O vacancy with added S near the amorphous HfO₂/amorphous InGaZnO₄ interface (0.8 Å into the amorphous InGaZnO4 from interface 1) was studied in HSE (remark: one site in one model; one charge is only metastable; the glass itself may hold the carrier; the passivant doesn't stay bonded at the defect; includes a wider rearrangement of the stack; this method missed its lab check), where its (+4/+3) charge transition level above the VBM of amorphous InGaZnO₄ equals 3.12 eV.